Simulation summary

Si2 Ti1 V1 (Cmmm) was studied in vdW-DF-cx, where its electronic DOS in a window of about ±0.2 eV centered on the Fermi energy equals 0.641 states/eV per atom. Ru2Ir2Co (R3m) (+3% uniaxial strain along [0001]) was studied in BLYP, where its electronic DOS in a window of about ±0.2 eV centered on the Fermi energy equals 1.146 states/eV per atom, its electron spin polarization in an energy window around E_F equals -10.21 % and its maximum spin magnetic moment on a single atom equals 1.409 μB. Ga2 Ge1 Sn1 Ti2 (P4mm) ((001) biaxial strain, ε = -2.4%) was studied in DFT-PBEsol, where its electronic DOS in a window of about ±0.2 eV centered on the Fermi energy equals 0.554 states/eV per atom, its E_strain equals 12.62 meV per atom and its mean in-plane stress (negative in compression) equals -5.152 GPa. Au1 In1 Se2 (P3m1) (in the AuInS2 lattice) was studied in DFT-PBEsol, where its electronic DOS in a window of about ±0.2 eV centered on the Fermi energy equals 0.192 states/eV per atom and its Fermi-surface average of v_F equals 3.643 10⁵ m/s. Within DFT-r2SCAN, Pd3NiGe4 (Pm) (at 10 GPa) is found to have an electronic DOS in a window of about ±0.2 eV centered on the Fermi energy of 0.237 states/eV per atom. Within r2SCAN+rVV10, ZrPt (Cmcm) is found to have an electronic DOS in a window of about ±0.2 eV centered on the Fermi energy of 0.382 states/eV per atom and a Fermi-surface average of v_F of 4.849 10⁵ m/s. TaVSe5 (Pm) (on the lattice of TaNbSe5) was studied in TPSS, where its electronic DOS in a window of about ±0.2 eV centered on the Fermi energy equals 0.394 states/eV per atom, its electron spin polarization in an energy window around E_F equals 58.11 % and its maximum spin magnetic moment on a single atom equals 1.791 μB. Within DFT-PBEsol, CdSnP2 (P3m1) (+1% uniaxial strain along [11-20]) is found to have an electronic DOS in a window of about ±0.2 eV centered on the Fermi energy of 0.165 states/eV per atom, a Fermi-surface average of v_F of 2.901 10⁵ m/s, an E_strain of 0.342 meV per atom and a σ (uniaxial, tension positive) of 0.506 GPa. Within DFT-PBEsol, TiF (titanium monofluoride) (Fm-3m) (at a pressure of 10 GPa) is found to have an electronic DOS in a window of about ±0.2 eV centered on the Fermi energy of 0.995 states/eV per atom. Within DFT-PBEsol, layered lithium nickel oxide (R-3m) (remark: doubtful: the average over energy may be far from the value at the Fermi level itself, and can even change the other way) is found to have an electronic DOS in a window of about ±0.2 eV centered on the Fermi energy of 0.607 states/eV per atom. Within WC, Co4 Fe1 (C2/m) is found to have an electronic DOS in a window of about ±0.2 eV centered on the Fermi energy of 1.015 states/eV per atom, an electron spin polarization in an energy window around E_F of -60.37 % and a maximum spin magnetic moment on a single atom of 2.467 μB. C2 Ge1 Si2 Sn1 (Imm2) (at a pressure of 6 GPa) was studied in PBEsol+D3, where its electronic DOS in a window of about ±0.2 eV centered on the Fermi energy equals 0.234 states/eV per atom.